Task: estimate the DFT (PBEsol) result for the (100) Zn4O3S surface (No. 121) (9.6 Å film).
Answer: conduction band minimum below the vacuum level 4.58 eV

Task: estimate the DFT (r2SCAN) result for an isolated sheet of HfSn2Se6.
Answer: conduction band minimum below the vacuum level 5.74 eV

Task: estimate the HISS+SOC result for a neutral S vacancy defect (site 2 of 3) in a sheet of Hf2PtS3Se3 (27-atom cell) (remark: doubtful).
Answer: conduction band minimum below the vacuum level 5.49 eV

Task: estimate the DFT (LDA) result for an isolated sheet of SnGeSSe (No. 11) (2 layers).
Answer: conduction band minimum below the vacuum level 4.09 eV

Task: estimate the rev-vdW-DF2 result for an isolated sheet of InGaSe2 (No. 156) (2 layers).
Answer: conduction band minimum below the vacuum level 4.93 eV

Task: estimate the hybrid DFT (HSE06) result for the (100) Mg2TaN3 surface (No. 36) (15.2 Å film).
Answer: conduction band minimum below the vacuum level 1.58 eV

Q: What does DFT (LDA) give for the (001) scheelite-type ScVO4 surface (No. 88) (5.3 Å film)?
A: The conduction band minimum below the vacuum level is 5.19 eV.

Q: What does DFT (r2SCAN) give for an isolated sheet of InSiTeS2?
A: The conduction band minimum below the vacuum level is 4.29 eV.

Task: estimate the DFT (r2SCAN) result for a neutral As vacancy defect (site 4 of 4) in a sheet of GeAs2 (48-atom cell).
Answer: conduction band minimum below the vacuum level 4.84 eV

Task: estimate the optB86b-vdW result for a (10-10)-oriented slab of Li3YAs2 (about 11 Å thick (on the ordered crystal's own axes), with Na for the outermost Li).
Answer: conduction band minimum below the vacuum level 3.07 eV

Task: estimate the HSEsol result for the (010) surface of In2MnNiO6 (P21/c) (10.6 Å film).
Answer: conduction band minimum below the vacuum level 4.65 eV

Task: estimate the rVV10 result for a sheet of Pb2GeBr6 (P-31m) (1 layer).
Answer: conduction band minimum below the vacuum level 4.45 eV